First-principles data

## MgGaAlSe2TeS (P1)
HSE06 results
theoretical density: 3.941 g/cm³
average nearest-neighbor distance ⟨d_NN⟩: 2.385 angstrom
unit cell dimension a: 5.793 angstrom
lattice constant b: 5.876 angstrom
unit-cell parameter c: 6.687 angstrom
average distance from Te to its 3 nearest neighbors: 2.668 angstrom

## SrNi3O4 (Pm-3n)
r²SCAN results
theoretical density: 6.408 g/cm³
average nearest-neighbor distance ⟨d_NN⟩: 2.013 angstrom
unit cell dimension a: 5.538 angstrom
average distance from Sr to its 8 nearest neighbors: 2.398 angstrom

## Cu4Hg2PbGeS6Se2 (Cm)
r²SCAN results
theoretical density: 6.105 g/cm³
average nearest-neighbor distance ⟨d_NN⟩: 2.346 angstrom
unit cell dimension a: 10.99 angstrom
lattice constant b: 7.974 angstrom
unit-cell parameter c: 7.976 angstrom
conventional-cell β: 90.33 °

## GaIn2AlAs4 (P-42m)
r²SCAN results
theoretical density: 5.093 g/cm³
average nearest-neighbor distance ⟨d_NN⟩: 2.515 angstrom
unit cell dimension a: 5.875 angstrom
unit-cell parameter c: 5.912 angstrom
average distance from Ga to its 4 nearest neighbors: 2.484 angstrom
average distance from In to its 4 nearest neighbors: 2.622 angstrom

## Al4Ga4TeSe3S4 (P3m1)
HSE06+D3 results
theoretical density: 3.731 g/cm³
average nearest-neighbor distance ⟨d_NN⟩: 2.400 angstrom
unit cell dimension a: 7.415 angstrom
unit-cell parameter c: 8.221 angstrom
average distance from Te to its 3 nearest neighbors: 2.601 angstrom
average distance from Se to its 3 nearest neighbors: 2.439 angstrom

## PbCsIBr2 (Pmn2_1)
HSE06 results
theoretical density: 4.878 g/cm³
average nearest-neighbor distance ⟨d_NN⟩: 3.190 angstrom
unit cell dimension a: 4.707 angstrom
lattice constant b: 10.36 angstrom
unit-cell parameter c: 17.50 angstrom
mean nearest-neighbor distance d_NN(Br): 3.051 angstrom

## VCr3Mo2Ge2 (C2)
r²SCAN results
theoretical density: 8.603 g/cm³
average nearest-neighbor distance ⟨d_NN⟩: 2.412 angstrom
average distance from Mo to its 14 nearest neighbors: 2.745 angstrom
average distance from V to its 14 nearest neighbors: 2.743 angstrom

## ZrSnPtSe5S (Cm)
r²SCAN+rVV10 results
theoretical density: 6.458 g/cm³
average nearest-neighbor distance ⟨d_NN⟩: 2.557 angstrom
unit cell dimension a: 18.90 angstrom
lattice constant b: 3.750 angstrom
unit-cell parameter c: 6.036 angstrom
conventional-cell β: 90.48 °

## Zn4Cd2Mg6Te9S3 (Pm)
GGA-PBEsol results
theoretical density: 4.484 g/cm³
average nearest-neighbor distance ⟨d_NN⟩: 2.580 angstrom
unit cell dimension a: 7.476 angstrom
lattice constant b: 4.336 angstrom
unit-cell parameter c: 21.58 angstrom
conventional-cell β: 96.48 °

## La4Sr3O9 (R3)
HSE06 results
theoretical density: 5.392 g/cm³
average nearest-neighbor distance ⟨d_NN⟩: 2.356 angstrom
unit cell dimension a: 6.187 angstrom
unit-cell parameter c: 26.82 angstrom
average distance from Sr to its 3 nearest neighbors: 2.471 angstrom

## SnZrHf2SeS7 (P1)
r²SCAN+rVV10 results
theoretical density: 5.115 g/cm³
average nearest-neighbor distance ⟨d_NN⟩: 2.546 angstrom
unit cell dimension a: 7.335 angstrom
lattice constant b: 7.343 angstrom
unit-cell parameter c: 7.381 angstrom
average distance from Se to its 3 nearest neighbors: 2.692 angstrom

## Cs2RbK2LiBi2 (R3m)
HSE06 results
theoretical density: 4.044 g/cm³
average nearest-neighbor distance ⟨d_NN⟩: 3.395 angstrom
unit cell dimension a: 6.337 angstrom
unit-cell parameter c: 30.26 angstrom
average distance from Rb to its 14 nearest neighbors: 4.130 angstrom
average distance from Cs to its 14 nearest neighbors: 4.144 angstrom

## Al3AsP2 (Cc)
GGA-PBEsol results
theoretical density: 2.838 g/cm³
average nearest-neighbor distance ⟨d_NN⟩: 2.382 angstrom
unit cell dimension a: 6.783 angstrom
lattice constant b: 11.75 angstrom
unit-cell parameter c: 6.782 angstrom
conventional-cell β: 109.4 °

## BaSrAu2Sn (C2)
r²SCAN results
theoretical density: 8.444 g/cm³
average nearest-neighbor distance ⟨d_NN⟩: 3.066 angstrom
average distance from Ba to its 15 nearest neighbors: 3.688 angstrom
average distance from Sr to its 15 nearest neighbors: 3.683 angstrom

## TaW2Co12 (I4/m)
GGA-PBEsol results
theoretical density: 12.36 g/cm³
average nearest-neighbor distance ⟨d_NN⟩: 2.439 angstrom
unit cell dimension a: 5.655 angstrom
unit-cell parameter c: 10.55 angstrom
average distance from Ta to its 12 nearest neighbors: 2.557 angstrom
average distance from W to its 12 nearest neighbors: 2.523 angstrom

## CaSrB4C4 (I422)
HSE06 results
theoretical density: 3.227 g/cm³
average nearest-neighbor distance ⟨d_NN⟩: 1.788 angstrom
unit cell dimension a: 5.364 angstrom
unit-cell parameter c: 7.833 angstrom
average distance from Sr to its 16 nearest neighbors: 2.833 angstrom
average distance from Ca to its 16 nearest neighbors: 2.833 angstrom